DFT results

| crystal | symmetry | case | functional | remark | result |
|---|---|---|---|---|---|
| Ge1 P1 Sc4 Se2 | P2/m | - | GGA-PBEsol | - | elastic Debye temperature 429.9 K |
| Si1 Sn1 | Pnnm | - | GGA-PBEsol | without LO-TO splitting | top optical phonon 454 cm⁻¹ |
| Ba1 Bi1 Sb1 | Cmmm | under an applied pressure of 4.5 GPa | LDA | doubtful | density of states within about 0.2 eV of the Fermi level 0.352 states/eV per atom |
| Au2 S4 Si1 Zn1 | Pmn21 | (001) in-plane biaxial strain of -1.2% | r²SCAN | - | lowest optical phonon at the zone centre (negative if imaginary) -28.90 cm⁻¹ |
| cesium lithium zinc telluride CsLiZnTe2 | P3m1 | - | GGA-PBEsol | without LO-TO splitting | top optical phonon 329 cm⁻¹ |
| Be3 S3 Se2 Zn2 | R3m | - | HSE06 | - | theoretical smallest direct gap 3.579 eV; hole mass (harmonic mean over directions) 0.407 m_e |
| Mg-Ti-Ir compound MgTi2Ir | Fm-3m | - | r²SCAN | - | volume 15.9 Å³ per atom |
| barium tungsten arsenide BaWAs3 | C2/m | - | r²SCAN | - | lowest optical phonon at the zone centre (negative if imaginary) 46.69 cm⁻¹ |